First-principles data

Task: estimate the SevenNet-l3i5+D3(BJ) (machine-learned potential) result for Ga_In in K₂TlInO₄ in P2/m (1 of 4 replaced).
Answer: energy of substitution 0.0 eV

Task: estimate the PBEsol result for the (110) surface of InGaBi2 in I-42d (6.9 Å film).
Answer: density of states within about 0.2 eV of the Fermi energy 0.124 states/eV per atom

Q: What does mBEEF give for HfCoSi(100) in I4/mmm (thickness t = 7.4 Å)?
A: The density of states within about 0.2 eV of the Fermi energy is 0.592 states/eV per atom.

Task: estimate the BLYP result for ZrNb₂VN₄(100) in Imm2 (thickness t = 7.4 Å).
Answer: density of states within about 0.2 eV of the Fermi energy 0.675 states/eV per atom

Q: What does HSE06@PBE give for the (110) surface of anatase-type ZrO2 in I41/amd (4.2 Å film)?
A: The electron affinity is 1.8 eV.
Experiment gives ZrO2 (phase not stated) an electron affinity of 2.07 eV.

Q: What does HSE06 give for NiPdCu₄Si₂ in Cmmm (remark: doubtful: it includes the strain energy of another functional's geometry)?
A: The mixing enthalpy with respect to I4/mmm NiCu₂Si and I4/mmm PdCu₂Si is 14.48 meV/atom.

Task: estimate the HSE12s result for layered LiMoO2 in R-3m.
Answer: density of states within about 0.2 eV of the Fermi energy 0.198 states/eV per atom and ⟨vF⟩ 7.968 10⁵ m/s

Task: estimate the rVV10 result for Ir₄Pt₂Al₃Co₃ in I4/mmm (remark: doubtful: it includes the strain energy of another functional's geometry).
Answer: mixing enthalpy with respect to P4/mmm Ir₂PtAl₃ and P4/mmm Ir₂PtCo₃ 30.32 meV/atom

Task: estimate the SG4 result for TiVRh2 in P4/mmm.
Answer: density of states within about 0.4 eV of the Fermi energy 1.237 states/eV per atom and mixing enthalpy with respect to P4/mmm TiRh and P4/mmm VRh 44.99 meV/atom

Q: What does PBEsol give for RbK₂OsO₄ in I4̄m2?
A: The largest on-site spin moment is 0.428 μB.

Q: What does r2SCAN give for Co₂Cu₅(100) in Immm (thickness t = 4.9 Å) (remark: doubtful)?
A: The density of states within about 0.2 eV of the Fermi energy is 0.394 states/eV per atom and the spin polarization P close to the Fermi level is -10.34 %.

Task: estimate the LDA result for ordered In₀.₅Ga₀.₅As(010) in Pmc2₁ (thickness t = 14.4 Å).
Answer: theoretical band gap 0.4 eV
Experimentally, In0.5Ga0.5As (alloy, F-43m) has a band gap of 0.72 eV (polycrystal, 300 K, direct, n = 5e16 to 2.5e18 cm-3, photoconductivity).